Relaxed structures from a DFT study of C on Ge's site next to N on Ge's site in Ge (Fd-3m)

They can include metastable forms and reference structures, such as a clean host or a free molecule. Learned potentials proposed many of the starting structures, and made any amorphous part.

A periodic cell (CGe254N, net moment 1 μB), relaxed in HSE06:
256
Lattice="-11.372 11.372 11.372 11.372 -11.372 11.372 11.372 11.372 -11.372" pbc="T T T"
Ge 8.535 8.546 -8.536
Ge 9.959 9.961 -7.118
Ge 8.524 5.689 -5.689
Ge 11.374 8.533 -5.689
Ge 8.535 11.379 -5.702
Ge 5.738 14.212 -5.737
Ge 7.101 4.264 -4.263
Ge 9.948 7.109 -4.266
Ge 15.61 7.121 -4.277
Ge 12.787 9.946 -4.251
Ge 7.104 9.953 -4.275
Ge 4.294 12.792 -4.296
Ge 17.03 5.709 -2.865
Ge 2.861 14.211 -2.863
Ge 14.218 2.839 -2.841
Ge 5.683 5.683 -2.84
Ge 11.371 5.686 -2.843
Ge 8.524 8.532 -2.845
Ge 14.205 8.529 -2.833
Ge 5.664 11.344 -2.845
Ge 11.365 11.375 -2.839
Ge 8.522 14.208 -2.843
Ge 2.716 2.859 -2.701
Ge 7.104 1.424 -1.422
Ge 18.584 1.547 -1.422
Ge 4.261 4.262 -1.419
Ge 9.948 4.264 -1.421
Ge 15.641 4.269 -1.426
Ge 7.101 7.106 -1.421
Ge 12.79 7.103 -1.412
Ge 4.221 9.905 -1.425
Ge 9.946 9.949 -1.418
Ge 1.431 12.793 -1.428
Ge 7.093 12.775 -1.425
Ge 4.266 15.633 -1.426
Ge 1.288 1.554 -1.061
Ge 14.222 0.001 0
Ge 20.042 0.126 -0.016
Ge 5.679 2.836 0.008
Ge 11.375 2.843 0
Ge 17.065 2.846 -0.003
Ge 2.716 5.545 -0.016
Ge 8.529 5.693 0.007
Ge 14.218 5.684 0.004
Ge 5.634 8.477 0.003
Ge 11.369 8.53 0.006
Ge 2.842 11.364 0
Ge 8.509 11.354 0.004
Ge 0 14.212 0
Ge 5.685 14.209 -0.002
Ge 2.84 17.054 -0.006
Ge 0.007 19.907 0.008
Ge 2.848 -0.006 0.053
N 0.334 2.508 0.335
Ge -1.061 1.554 1.289
Ge 1.289 3.904 1.289
Ge 12.8 -1.424 1.424
Ge 18.564 -1.333 1.404
Ge 9.952 1.421 1.422
Ge 15.642 1.426 1.417
Ge 7.104 4.265 1.42
Ge 12.794 4.271 1.431
Ge 4.175 7.023 1.405
Ge 9.947 7.122 1.44
Ge 1.417 9.944 1.417
Ge 7.076 9.921 1.424
Ge -1.429 12.793 1.431
Ge 4.267 12.787 1.424
Ge 9.943 12.784 1.422
Ge 1.422 15.635 1.422
Ge 7.112 15.628 1.419
Ge 4.268 18.467 1.416
Ge 4.298 1.391 1.452
Ge 1.452 21.289 1.452
Ge -2.702 2.859 2.717
Ge -0.016 5.545 2.717
Ge 0.052 -0.006 2.849
Ge 11.377 -0.001 2.844
Ge 17.081 0.013 2.83
Ge 2.849 2.791 2.849
Ge 8.532 2.85 2.841
Ge 14.222 2.844 2.842
Ge 5.669 5.679 2.836
Ge 2.83 8.506 2.83
Ge -0.001 11.364 2.842
Ge 2.844 14.21 2.844
Ge 5.685 17.048 2.833
Ge -0.007 17.054 2.841
Ge 14.222 -2.843 2.851
Ge 5.718 -0.018 2.861
Ge 11.376 5.706 2.862
Ge 8.526 8.551 2.871
Ge 5.686 11.364 2.851
Ge -2.863 14.211 2.861
Ge 2.86 19.869 2.861
Ge 18.564 1.439 4.176
Ge 15.682 4.268 4.221
Ge 1.404 7.023 4.176
Ge -1.426 9.905 4.221
Ge 12.793 -4.27 4.278
Ge 18.476 -4.254 4.262
Ge 4.269 -1.426 4.27
Ge 9.95 -1.424 4.268
Ge 15.652 -1.415 4.258
Ge 1.451 1.391 4.299
Ge 7.12 1.428 4.269
Ge 12.8 1.42 4.267
Ge -1.42 4.262 4.261
Ge 4.253 4.256 4.254
Ge 9.953 4.269 4.267
Ge 7.096 7.11 4.262
Ge 12.795 7.139 4.294
Ge 4.257 9.934 4.258
Ge 9.946 9.994 4.311
Ge -4.296 12.792 4.294
Ge 1.423 12.787 4.267
Ge 7.112 12.794 4.278
Ge -1.426 15.633 4.267
Ge 4.267 15.637 4.268
Ge 1.415 18.467 4.269
Ge 0.003 8.477 5.635
Ge 5.685 -2.842 5.686
Ge 11.37 -2.849 5.692
Ge 17.048 -2.848 5.691
Ge 2.86 -0.018 5.718
Ge 8.538 0.01 5.686
Ge 14.223 -0.008 5.686
Ge 0.007 2.836 5.68
Ge 5.682 2.841 5.683
Ge 11.378 2.846 5.685
Ge -2.84 5.683 5.683
Ge 2.836 5.68 5.67
Ge 8.526 5.69 5.683
Ge 14.243 5.689 5.664
Ge 5.69 8.539 5.691
Ge 11.375 8.581 5.739
Ge -2.846 11.344 5.664
Ge 2.851 11.364 5.686
Ge -5.738 14.212 5.739
Ge -0.003 14.209 5.685
Ge 5.692 14.217 5.692
Ge 2.833 17.048 5.686
Ge 14.146 -5.701 5.762
Ge 8.544 11.441 5.762
Ge 7.097 -7.062 7.097
Ge 9.905 -4.254 7.097
Ge 15.62 -4.274 7.118
Ge 7.094 -1.395 7.095
Ge 12.793 -1.435 7.113
Ge -1.422 1.424 7.104
Ge 4.268 1.427 7.121
Ge 9.959 1.424 7.112
Ge -4.263 4.264 7.102
Ge 1.419 4.265 7.104
Ge 7.105 4.267 7.106
Ge 12.812 4.268 7.093
Ge -1.422 7.106 7.102
Ge 4.262 7.11 7.097
Ge 9.95 7.114 7.109
Ge 1.423 9.921 7.076
Ge -4.276 9.953 7.105
Ge 7.117 9.967 7.118
Ge -1.425 12.775 7.093
Ge 4.277 12.794 7.113
Ge 1.418 15.628 7.112
Ge 12.668 -7.107 7.213
Ge 14.146 -2.918 8.544
Ge 8.506 -2.815 8.507
Ge 5.685 0.01 8.539
Ge 11.376 -0.003 8.531
Ge 2.84 2.85 8.533
Ge 8.529 2.844 8.529
Ge -5.689 5.689 8.525
Ge 0.006 5.693 8.529
Ge 5.683 5.69 8.527
Ge 11.378 5.686 8.522
Ge -8.536 8.546 8.536
Ge -2.846 8.532 8.525
Ge 8.532 8.532 8.532
Ge 2.871 8.551 8.527
Ge -5.703 11.379 8.536
Ge 0.004 11.354 8.509
Ge 5.761 11.44 8.544
Ge -2.843 14.208 8.522
Ge 8.645 -8.223 8.646
Ge 11.066 -5.803 8.646
C 9.591 -6.748 9.591
Ge 7.097 -4.254 9.906
Ge 9.946 -1.426 9.946
Ge -1.421 4.264 9.949
Ge -4.267 7.11 9.948
Ge 1.44 7.122 9.947
Ge -1.419 9.949 9.946
Ge 4.31 9.994 9.947
Ge 1.422 12.784 9.944
Ge 12.667 -4.37 9.95
Ge 4.267 -1.424 9.95
Ge 1.422 1.421 9.952
Ge 7.112 1.425 9.96
Ge 4.266 4.269 9.954
Ge 9.951 4.267 9.951
Ge 7.109 7.114 9.951
Ge 12.791 7.111 9.95
Ge -7.119 9.962 9.959
Ge 9.952 9.954 9.953
Ge 8.645 -5.803 11.067
Ge 11.368 -2.851 11.369
Ge 5.692 -2.849 11.37
Ge 2.844 -0.001 11.377
Ge 8.531 -0.003 11.376
Ge 0 2.843 11.375
Ge 5.685 2.846 11.378
Ge -2.843 5.686 11.372
Ge 2.861 5.706 11.376
Ge 8.522 5.686 11.379
Ge -5.69 8.533 11.375
Ge 0.006 8.53 11.37
Ge 5.738 8.581 11.375
Ge -2.84 11.375 11.366
Ge 7.213 -7.107 12.668
Ge 9.95 -4.37 12.669
Ge 4.277 -4.27 12.793
Ge 1.423 -1.424 12.8
Ge 7.112 -1.435 12.793
Ge 4.267 1.419 12.8
Ge 1.431 4.271 12.794
Ge 7.093 4.268 12.812
Ge -1.413 7.103 12.791
Ge 4.294 7.139 12.796
Ge 9.95 7.111 12.792
Ge -4.252 9.946 12.788
Ge 5.761 -5.701 14.147
Ge 8.544 -2.918 14.147
Ge 2.851 -2.843 14.223
Ge -0.001 0.001 14.223
Ge 5.686 -0.008 14.223
Ge -2.841 2.839 14.218
Ge 2.842 2.844 14.223
Ge 0.003 5.684 14.218
Ge 5.664 5.689 14.243
Ge -2.834 8.529 14.206
Ge 7.117 -4.274 15.62
Ge 1.417 1.426 15.643
Ge -1.426 4.269 15.641
Ge -4.278 7.12 15.611
Ge 4.258 -1.415 15.653
Ge 4.221 4.268 15.683
Ge 5.69 -2.848 17.048
Ge -2.866 5.709 17.03
Ge 2.83 0.013 17.081
Ge -0.004 2.846 17.066
Ge 4.262 -4.253 18.477
Ge 1.404 -1.333 18.564
Ge 4.175 1.439 18.564
Ge -1.422 1.547 18.585
Ge -0.016 0.126 20.042

A periodic cell (CGe254N, charge -1), relaxed in r2SCAN:
256
Lattice="-11.3521 11.3521 11.3521 11.3521 -11.3521 11.3521 11.3521 11.3521 -11.3521" pbc="T T T"
Ge 14.19 8.492 -8.492
Ge 9.943 9.931 -7.097
Ge 7.134 12.774 -7.079
Ge 11.355 8.503 -5.671
Ge 8.539 11.351 -5.661
Ge 5.684 14.182 -5.674
Ge 9.936 7.08 -4.258
Ge 7.098 9.927 -4.266
Ge 12.772 9.927 -4.25
Ge 7.094 15.601 -4.255
Ge 15.609 7.066 -4.239
Ge 11.355 5.647 -2.834
Ge 17.01 5.628 -2.815
Ge 5.668 5.679 -2.845
Ge 8.516 8.506 -2.839
Ge 14.188 8.5 -2.834
Ge 5.678 11.343 -2.841
Ge 8.514 14.187 -2.831
Ge 5.662 17.011 -2.838
Ge 7.075 1.422 -1.422
Ge 15.605 4.187 -1.379
Ge 4.252 4.263 -1.421
Ge 9.908 4.255 -1.421
Ge 1.418 7.098 -1.42
Ge 7.085 7.098 -1.421
Ge 12.77 7.076 -1.416
Ge 4.251 9.933 -1.418
Ge 9.933 9.929 -1.417
Ge 7.094 12.764 -1.418
Ge 4.251 15.592 -1.416
Ge 1.426 18.438 -1.416
Ge 2.84 0.002 0.005
Ge 19.923 0.024 0.034
C 13.603 0.249 0.045
Ge 0.026 2.848 -0.002
Ge 5.664 2.841 0.002
Ge 11.295 2.803 -0.011
Ge 17.137 2.872 0.031
Ge 14.192 5.649 -0.001
Ge 2.844 5.688 0.003
Ge 8.498 5.677 0.003
Ge 0.012 8.529 0.003
Ge 5.673 8.519 0.005
Ge 11.35 8.503 0
Ge 2.837 11.358 0.005
Ge 8.516 11.351 0.005
Ge 5.677 14.183 0.007
Ge 2.839 17.014 0.009
Ge 0.011 19.864 -0.001
N 14.633 0.891 0.277
Ge 7.077 -1.425 1.424
Ge -1.368 1.432 1.436
Ge 4.251 1.422 1.429
Ge 9.875 1.426 1.43
Ge 12.769 4.211 1.394
Ge 1.432 4.265 1.421
Ge 7.073 4.267 1.426
Ge -1.399 7.112 1.422
Ge 4.254 7.108 1.431
Ge 9.931 7.085 1.423
Ge 15.61 7.081 1.41
Ge 1.425 9.942 1.431
Ge 7.097 9.933 1.429
Ge 12.763 9.929 1.419
Ge -1.422 12.775 1.424
Ge 4.263 12.764 1.432
Ge 1.423 15.594 1.432
Ge 7.093 15.603 1.431
Ge -1.409 18.443 1.417
Ge 4.253 18.417 1.447
Ge 1.429 21.273 1.429
Ge 15.802 1.529 1.566
Ge 5.664 -0.006 2.848
Ge 11.332 0.007 2.796
Ge -2.801 2.843 2.849
Ge 11.356 5.645 2.82
Ge 0.009 5.679 2.839
Ge 8.512 8.506 2.848
Ge 14.19 8.505 2.824
Ge 11.343 11.353 2.845
Ge 0.004 17.016 2.844
Ge -2.825 19.865 2.825
Ge 17.117 -0.055 2.879
Ge 0.027 -0.002 2.854
Ge 2.843 2.848 2.852
Ge 8.479 2.845 2.85
Ge 14.208 2.862 2.876
Ge 5.667 5.685 2.853
Ge 2.837 8.521 2.859
Ge 5.67 11.337 2.858
Ge 0 11.353 2.853
Ge 2.839 14.167 2.862
Ge 8.506 14.184 2.857
Ge 5.671 16.985 2.881
Ge 9.929 -1.41 4.242
Ge 15.61 -1.421 4.242
Ge 12.766 1.405 4.238
Ge 12.776 7.078 4.236
Ge 4.253 -1.43 4.272
Ge 1.433 1.421 4.273
Ge 7.072 1.422 4.271
Ge 9.927 4.25 4.254
Ge -1.403 4.261 4.27
Ge 4.244 4.278 4.28
Ge 15.624 4.278 4.279
Ge 1.413 7.091 4.266
Ge 7.086 7.102 4.276
Ge -1.432 9.929 4.253
Ge 4.258 9.925 4.296
Ge 9.922 9.928 4.276
Ge 1.431 12.748 4.292
Ge 7.083 12.752 4.29
Ge 4.257 15.539 4.327
Ge -1.418 15.602 4.262
Ge 1.424 18.413 4.285
Ge 11.354 -2.831 5.649
Ge -2.871 11.353 5.648
Ge 5.671 -2.855 5.689
Ge 17.026 -2.842 5.662
Ge 2.845 -0.001 5.693
Ge 8.508 0.003 5.672
Ge 14.191 -0.004 5.664
Ge 0.014 2.842 5.691
Ge 11.353 2.827 5.665
Ge 5.665 2.851 5.688
Ge -2.848 5.67 5.674
Ge 2.847 5.712 5.711
Ge 8.518 5.674 5.675
Ge 14.191 5.683 5.684
Ge -0.02 8.505 5.671
Ge 5.665 8.493 5.721
Ge 11.369 8.503 5.658
Ge 2.814 11.299 5.742
Ge 8.496 11.339 5.715
Ge -0.002 14.173 5.69
Ge -2.846 17.029 5.663
Ge 2.831 16.973 5.724
Ge 5.652 14.076 5.79
Ge 9.935 -4.26 7.081
Ge 15.605 -4.253 7.084
Ge 7.091 -1.422 7.096
Ge 12.766 -1.419 7.086
Ge -1.406 1.421 7.109
Ge 4.253 1.43 7.111
Ge 9.927 1.422 7.094
Ge 15.611 1.408 7.09
Ge 12.779 4.241 7.088
Ge 1.416 4.275 7.102
Ge 7.084 4.277 7.103
Ge -7.097 7.097 7.1
Ge -1.437 7.083 7.086
Ge 9.969 7.077 7.079
Ge 1.432 9.815 7.136
Ge -4.278 9.934 7.083
Ge -1.462 12.76 7.068
Ge -4.269 15.615 7.081
Ge 7.086 15.572 7.114
Ge 4.168 7.185 7.18
Ge 7.072 9.912 7.164
Ge 1.438 15.522 7.162
Ge 4.261 12.568 7.285
Ge -0.095 11.253 8.422
Ge 14.189 -8.496 8.495
Ge 11.353 -5.675 8.505
Ge 8.511 -2.846 8.508
Ge 14.187 -2.836 8.507
Ge 0.007 -0.001 8.525
Ge 5.675 0.003 8.518
Ge 11.345 -0.003 8.51
Ge 8.508 2.849 8.511
Ge 14.19 2.822 8.512
Ge 2.837 2.86 8.525
Ge -0.004 5.695 8.519
Ge 5.662 5.725 8.493
Ge 11.369 5.661 8.509
Ge -8.513 8.515 8.516
Ge -2.883 8.486 8.497
Ge 8.559 8.485 8.489
Ge -5.688 11.362 8.5
Ge -2.857 14.186 8.504
Ge 8.512 14.163 8.528
Ge 2.816 14.042 8.63
Ge 3.039 8.784 8.748
Ge 5.63 11.042 8.839
Ge 1.453 7.172 9.828
Ge 9.939 -7.104 9.932
Ge 7.091 -4.276 9.926
Ge 4.251 -1.422 9.932
Ge 9.928 -1.423 9.933
Ge 1.419 1.43 9.938
Ge 7.094 1.427 9.935
Ge 12.762 1.416 9.933
Ge -1.423 4.265 9.931
Ge 4.259 4.297 9.926
Ge 9.923 4.273 9.931
Ge -4.282 7.075 9.935
Ge 7.075 7.156 9.917
Ge -7.099 9.933 9.937
Ge -1.485 9.902 9.911
Ge 9.939 9.929 9.933
Ge 1.241 12.61 9.93
Ge 7.099 12.713 9.954
Ge 5.643 8.838 11.043
Ge 8.551 -5.65 11.349
Ge 5.673 -2.847 11.341
Ge 5.667 2.858 11.339
Ge 8.498 5.711 11.339
Ge 2.824 5.753 11.3
Ge 0.001 8.521 11.291
Ge -2.866 11.343 11.345
Ge 2.831 0.002 11.351
Ge 8.512 0.002 11.352
Ge 11.343 2.843 11.354
Ge 0.001 2.858 11.354
Ge -2.84 5.679 11.358
Ge -5.687 8.497 11.364
Ge 4.279 7.282 12.577
Ge 1.405 10.078 12.594
Ge 1.433 4.301 12.747
Ge -1.413 7.121 12.75
Ge 7.12 9.915 12.718
Ge 7.164 -7.055 12.788
Ge 7.086 -1.422 12.76
Ge -1.42 1.426 12.778
Ge 4.251 1.431 12.757
Ge 7.084 4.287 12.752
Ge 5.656 5.784 14.081
Ge 2.842 8.632 14.056
Ge 5.689 -5.672 14.189
Ge 8.508 -2.834 14.181
Ge 5.661 0.002 14.17
Ge 2.834 2.864 14.166
Ge 8.503 2.853 14.182
Ge 0.001 5.701 14.17
Ge -2.844 8.51 14.187
Ge 4.254 4.325 15.54
Ge 1.438 7.167 15.526
Ge 7.094 -4.253 15.608
Ge 4.249 -1.42 15.595
Ge 1.42 1.432 15.597
Ge 7.071 1.429 15.583
Ge -1.416 4.267 15.603
Ge -4.26 7.083 15.617
Ge 7.092 7.104 15.58
Ge 5.664 -2.837 17.019
Ge 2.837 0.007 17.014
Ge 0.001 2.845 17.021
Ge 5.664 2.878 16.982
Ge -2.848 5.658 17.036
Ge 2.831 5.723 16.975
Ge 1.425 -1.421 18.437
Ge 4.252 1.443 18.419
Ge 1.424 4.283 18.416
Ge -1.414 1.415 18.451
Ge 0.009 -0.007 19.865
Ge 1.428 1.422 21.273

A periodic cell (CGe254N, charge -1), relaxed in HSE06:
256
Lattice="-11.372 11.372 11.372 11.372 -11.372 11.372 11.372 11.372 -11.372" pbc="T T T"
Ge 12.792 9.948 -9.948
Ge 12.791 7.105 -7.105
Ge 9.942 9.95 -7.11
Ge 8.516 5.692 -5.692
Ge 14.217 5.682 -5.682
Ge 11.366 8.527 -5.683
Ge 8.473 11.374 -5.738
Ge 7.123 4.257 -4.257
Ge 12.802 4.255 -4.255
Ge 9.946 7.096 -4.262
Ge 7.058 9.942 -4.312
Ge 9.916 12.794 -4.294
Ge 7.1 15.629 -4.281
Ge 5.692 5.687 -2.852
Ge 8.505 8.526 -2.871
Ge 5.683 11.371 -2.852
Ge 11.352 11.377 -2.861
Ge 2.846 2.839 -2.839
Ge 8.551 2.829 -2.829
Ge 14.266 2.849 -2.85
Ge 11.377 5.669 -2.836
Ge 14.208 8.532 -2.84
Ge 18.513 1.453 -1.454
Ge 15.668 4.298 -1.454
Ge 1.424 1.417 -1.417
Ge 7.117 1.413 -1.413
Ge 10.036 4.173 -1.404
Ge 4.271 4.265 -1.423
Ge 1.43 7.112 -1.423
Ge 7.137 7.074 -1.422
Ge 12.793 7.104 -1.42
Ge 4.271 9.942 -1.425
Ge 9.935 9.947 -1.44
Ge 7.108 12.795 -1.429
Ge 4.265 15.637 -1.429
Ge 13.156 1.29 -1.291
N 14.583 0.368 -0.369
Ge 17.064 2.849 -0.051
Ge 2.847 -0.004 0.004
Ge 8.548 -0.003 0.003
Ge 19.893 0.008 -0.008
Ge 11.511 2.713 0.016
Ge 0.003 2.84 0.006
Ge 5.695 2.84 0.001
Ge 8.581 5.631 -0.002
Ge 2.848 5.686 0.001
Ge 14.222 5.679 -0.008
Ge 5.703 8.509 -0.005
Ge 11.364 8.528 -0.006
Ge 2.839 11.368 -0.004
Ge 8.528 11.371 -0.006
Ge 5.682 14.211 -0.003
Ge 2.842 17.058 -0.005
Ge 15.505 1.291 1.059
Ge 7.126 -1.429 1.429
Ge 18.472 -1.417 1.417
Ge 10.073 1.284 1.433
Ge 4.268 1.429 1.43
Ge 21.318 1.42 1.422
Ge 7.155 4.216 1.429
Ge 1.425 4.266 1.426
Ge 12.797 4.257 1.417
Ge 18.469 4.255 1.413
Ge -1.424 7.105 1.424
Ge 4.282 7.092 1.425
Ge 9.952 7.099 1.422
Ge 15.635 7.104 1.422
Ge 1.419 9.948 1.423
Ge 7.109 9.946 1.418
Ge 12.791 9.949 1.424
Ge 4.259 12.789 1.419
Ge 1.416 15.638 1.418
Ge 7.104 15.633 1.419
C 12.493 -1.722 1.722
Ge 13.872 -2.69 2.689
Ge 11.525 -0.342 2.689
Ge 16.927 -0.016 2.703
Ge 14.199 2.713 2.703
Ge 2.844 -2.844 2.844
Ge 19.893 -2.839 2.839
Ge 5.696 0.001 2.839
Ge 8.609 2.765 2.825
Ge 19.884 2.836 2.838
Ge -0.003 5.683 2.848
Ge 5.714 5.662 2.845
Ge 11.375 5.678 2.839
Ge 17.051 5.669 2.838
Ge -2.846 8.527 2.848
Ge 2.849 8.521 2.844
Ge 8.526 8.524 2.845
Ge -0.008 11.378 2.844
Ge 5.683 11.366 2.84
Ge 2.836 14.212 2.84
Ge 8.53 14.209 2.835
Ge -0.006 17.055 2.845
Ge 5.68 17.059 2.835
Ge 8.526 -2.865 2.865
Ge -0.001 0.006 2.85
Ge 2.847 2.86 2.863
Ge 15.499 -1.433 4.142
Ge 12.782 1.284 4.142
Ge 18.388 1.403 4.178
Ge 15.618 4.173 4.178
Ge 7.091 -4.269 4.269
Ge 12.782 -4.259 4.259
Ge 18.457 -4.255 4.254
Ge 4.265 -1.413 4.26
Ge 9.956 -1.433 4.259
Ge 1.417 1.44 4.28
Ge 7.123 1.418 4.264
Ge 9.96 4.242 4.254
Ge -1.433 4.262 4.268
Ge 4.265 4.294 4.298
Ge -4.267 7.096 4.268
Ge 1.421 7.11 4.273
Ge 7.105 7.103 4.275
Ge 12.793 7.099 4.262
Ge 4.263 9.95 4.268
Ge 9.948 9.948 4.267
Ge -1.42 9.95 4.273
Ge -4.235 12.794 4.298
Ge 1.421 12.792 4.268
Ge 7.113 12.789 4.251
Ge -1.426 15.634 4.275
Ge 4.259 15.643 4.251
Ge 16.98 -2.826 5.606
Ge 11.389 2.765 5.606
Ge 14.216 5.631 5.634
Ge 8.532 -5.683 5.683
Ge 14.202 -5.684 5.684
Ge 11.349 -2.865 5.689
Ge 5.68 -2.835 5.685
Ge 2.842 0.005 5.686
Ge 8.531 -0.013 5.684
Ge 14.212 -0.003 5.666
Ge 5.694 2.849 5.685
Ge 17.044 2.829 5.664
Ge -0.003 2.871 5.71
Ge -2.837 5.692 5.699
Ge 2.844 5.738 5.741
Ge 8.535 5.673 5.68
Ge -5.658 8.526 5.71
Ge 0.003 8.533 5.693
Ge 5.679 8.534 5.703
Ge 11.369 8.524 5.688
Ge -2.791 11.374 5.741
Ge 2.85 11.38 5.693
Ge 8.525 11.374 5.69
Ge -5.68 14.224 5.685
Ge 0.004 14.208 5.703
Ge 5.704 14.234 5.654
Ge 7.116 -7.099 7.099
Ge 12.796 -7.11 7.11
Ge 4.259 -4.251 7.101
Ge 9.946 -4.269 7.123
Ge 15.633 -4.264 7.092
Ge 1.416 -1.418 7.106
Ge 7.104 -1.419 7.11
Ge 12.786 -1.429 7.089
Ge 4.265 1.428 7.107
Ge 9.95 1.418 7.092
Ge 15.627 1.413 7.098
Ge 12.785 4.216 7.06
Ge 7.1 4.28 7.115
Ge -1.412 7.118 7.129
Ge 9.939 7.103 7.11
Ge 15.637 7.074 7.078
Ge 1.425 9.955 7.114
Ge 7.097 9.959 7.117
Ge -7.101 12.795 7.107
Ge 4.296 12.826 7.073
Ge 1.413 4.312 7.156
Ge 4.246 7.194 7.199
Ge -4.217 9.942 7.156
Ge -1.336 12.775 7.199
Ge 8.561 -8.51 8.51
Ge 5.704 -5.654 8.51
Ge 11.379 -5.685 8.535
Ge 8.53 -2.835 8.535
Ge 14.216 -2.84 8.519
Ge 5.682 0.003 8.533
Ge 11.375 0.001 8.519
Ge 8.529 2.849 8.52
Ge 14.214 2.84 8.52
Ge -2.843 2.852 8.523
Ge 2.842 2.852 8.532
Ge -5.678 5.687 8.523
Ge 5.672 5.708 8.543
Ge 11.369 5.662 8.501
Ge 8.512 8.534 8.536
Ge 14.22 8.509 8.511
Ge -5.677 11.371 8.532
Ge 5.692 11.423 8.522
Ge 11.375 11.366 8.532
Ge 0.017 5.766 8.607
Ge -2.763 8.546 8.607
Ge 2.827 8.668 8.659
Ge 0.139 11.356 8.659
Ge 9.954 -1.413 9.949
Ge 1.412 1.425 9.943
Ge 7.108 1.428 9.949
Ge 12.784 1.429 9.947
Ge 9.916 4.294 9.95
Ge 12.789 7.092 9.932
Ge -7.104 9.942 9.943
Ge 9.964 -7.101 9.955
Ge 7.113 -4.251 9.955
Ge 4.259 -1.419 9.955
Ge -1.422 4.28 9.954
Ge 4.255 4.274 9.959
Ge -4.249 7.108 9.954
Ge 7.016 7.194 9.968
Ge 9.946 9.95 9.952
Ge 1.41 7.23 10.088
Ge -1.299 9.939 10.088
Ge 4.133 10.313 10.081
Ge 8.525 -5.69 11.37
Ge 5.683 -2.84 11.378
Ge 11.37 -2.844 11.37
Ge 2.839 0.004 11.376
Ge 8.528 0.005 11.373
Ge 0.003 2.853 11.371
Ge 5.683 2.852 11.373
Ge 11.352 2.861 11.367
Ge -2.841 5.688 11.385
Ge 2.84 5.705 11.375
Ge 8.473 5.738 11.37
Ge -5.676 8.532 11.371
Ge 11.371 8.521 11.366
Ge 5.555 8.668 11.388
Ge 0.153 8.682 11.714
Ge 7.109 -1.418 12.798
Ge -1.417 1.422 12.785
Ge 4.271 1.425 12.802
Ge 9.935 1.44 12.797
Ge 1.414 4.283 12.801
Ge 7.058 4.312 12.801
Ge -7.107 7.112 12.785
Ge -1.416 7.113 12.805
Ge 9.942 7.11 12.794
Ge 4.127 7.23 12.805
Ge 2.849 -2.844 14.222
Ge -0.002 0.002 14.216
Ge 5.703 0.005 14.235
Ge 2.844 2.853 14.211
Ge 8.505 2.871 14.218
Ge -0.023 5.683 14.237
Ge 5.608 5.766 14.197
Ge 1.43 1.422 15.632
Ge -1.426 4.248 15.641
Ge 4.261 4.28 15.636
Ge 4.282 -1.425 15.652
Ge 2.848 -0.001 17.058
Ge 0.007 2.837 17.057
Ge 1.425 -1.426 18.478
Ge -1.408 1.417 18.473
